DFT results

## PtTaSi (F4̄3m, No. 216)
PET-OMat-S (machine-learned potential) results
lowest zone-center optical phonon frequency (negative if imaginary): 169.3 cm-1

## FeHf₂Ge (Cmcm, No. 63)
PBEsol results
DOS within ~0.2 eV of EF: 0.509 states/eV per atom
DOS spin polarization near EF: 5.91 %
maximum atom-resolved spin moment: 0.646 Bohr magnetons

## C₃₈H₂₂ (P2₁/c, No. 14), at 2 GPa
r2SCAN+D4 results
harmonic average of the effective mass of holes over crystal directions: 2.246 m_e

## Sb₄TeSe₃Cl₄ (P3m1, No. 156), -2.4% biaxial strain in the (0001) plane
rVV10 results
harmonic average of the effective mass of holes over crystal directions: 0.648 m_e
energy difference ΔE with respect to the unstrained lattice: 6.749 meV atom⁻¹
half-trace of the in-plane stress tensor (compression negative): -1.587 GPa

## ordered Zr₂.₅Ti₀.₅GaC (Amm2, No. 38)
r2SCAN+SOC results
average volume per atom: 17 A^3/atom

## VMgN₂ (R3̄m, No. 166), spins alternating (11-20) planes
PBEsol results
DOS within ~0.4 eV of EF: 0.486 states/eV per atom
maximum atom-resolved spin moment: 0.000 Bohr magnetons
ΔE with respect to the FM-initialized state: 0.03 meV per V atom

## BiNbSc (I4/mmm, No. 139)
PET-OMAD-S (machine-learned potential) results
shear modulus (VRH average): 41.57 GPa
E_Hill: 108.7 GPa
second-order elastic constant C11: 127.1 GPa
second-order elastic constant C12: 93.22 GPa
second-order elastic constant C13: 56.28 GPa
second-order elastic constant C33: 184.6 GPa

## GaAlCuTe₄ (P222, No. 16)
PBEsol results
calculated bandgap energy: 0.0 eV

## C₇H₄NiO₂S₇ (C2/c, No. 15), at 4 GPa
optB88-vdW+U results
remark: doubtful: the gap is so narrow that the bands may be inverted
effective mass of electrons: 1.98 m_e

## WMnMg₂O₆ (P2₁/c, No. 14), spins ferromagnetic
r2SCAN results
unit cell dimension a: 5.144 Å
lattice constant b: 5.317 Å
c-axis lattice parameter: 9.290 Å
ρ_calc: 6.007 g/cm^3
average nearest-neighbour interatomic distance: 1.958 Å
angle between the a and c axes of the conventional cell: 123.5 deg

## 51R-SiC, +1.2% uniaxial strain along [0001]
PBEsol results
energy difference ΔE with respect to the unstrained lattice: 2.421 meV atom⁻¹
uniaxial stress (+ tensile, − compressive): 6.284 GPa

## WV₂CrN₄ (P6̄m2, No. 187), +3% uniaxial strain along [0001]
r2SCAN results
mean transverse strain ε_trans: -0.571 %